DFT results

When PdFePt2 [#44] is calculated with EAM (force field) (remark: without LO-TO splitting), the highest-frequency Γ mode without LO–TO splitting is 244 1/cm. When Ag8In3 [C2/m] is calculated with MACE-MPA-0 (machine-learned potential) (remark: without LO-TO splitting), the highest-frequency Γ mode without LO–TO splitting is 130 1/cm. When SnSr2Br8 [#12] is calculated with PET-MAD-S 1.6+D3(BJ) (machine-learned potential) (remark: without LO-TO splitting), the highest-frequency Γ mode without LO–TO splitting is 251 1/cm. When Pb4N2HCl [#166] is calculated with PET-OMAD-S (machine-learned potential) (remark: without LO-TO splitting), the highest-frequency Γ mode without LO–TO splitting is 492 1/cm. We ran PET-OMat-S (machine-learned potential) on PbAu4 [#139] (remark: without LO-TO splitting) and found that its highest-frequency Γ mode without LO–TO splitting is 136 1/cm. We ran MEAM (force field) on Co6NiMn5 [#65] (remark: without LO-TO splitting) and found that its highest-frequency Γ mode without LO–TO splitting is 276 1/cm. We ran PET-OMAD-S (machine-learned potential) on PdPtAgZn [I4/mmm] (remark: without LO-TO splitting) and found that its highest-frequency Γ mode without LO–TO splitting is 220 1/cm. We ran DFT-PBEsol on Sn3Cu2AuPd6 [#47] (biaxially strained by -1.5% in the (010) plane) (remark: without LO-TO splitting) and found that its highest-frequency Γ mode without LO–TO splitting is 211 1/cm. We ran HISS on Al2Au2Cd2Sr [#166] (remark: without LO-TO splitting) and found that its highest-frequency Γ mode without LO–TO splitting is 271 1/cm. We ran DFT-PBEsol on MoV4Hf [#65] (remark: without LO-TO splitting) and found that its highest-frequency Γ mode without LO–TO splitting is 279 1/cm. When InIrS4 [#10] is calculated with DFT-PBEsol (remark: without LO-TO splitting), the highest-frequency Γ mode without LO–TO splitting is 440 1/cm. When V8FeCoZn2 [I4/mmm] is calculated with PET-OMat-S (machine-learned potential) (remark: without LO-TO splitting), the highest-frequency Γ mode without LO–TO splitting is 298 1/cm. When PbAs2S4 [#166] is calculated with rev-vdW-DF2 (remark: without LO-TO splitting), the highest-frequency Γ mode without LO–TO splitting is 295 1/cm. When In4Al3P2As5 [R3m] is calculated with PET-MAD-S 1.6 (machine-learned potential) (remark: without LO-TO splitting), the highest-frequency Γ mode without LO–TO splitting is 426 1/cm. We ran MACE-MPA-0 (machine-learned potential) on Mn2Fe2Ni3 [Imm2] (remark: without LO-TO splitting) and found that its highest-frequency Γ mode without LO–TO splitting is 238 1/cm. When Cu4PtAl3 [#10] is calculated with MACE-MPA-0 (machine-learned potential) (remark: doubtful: it relaxed to a cell whose proportions differ from the given one's by over 8%; without LO-TO splitting), the highest-frequency Γ mode without LO–TO splitting is 311 1/cm.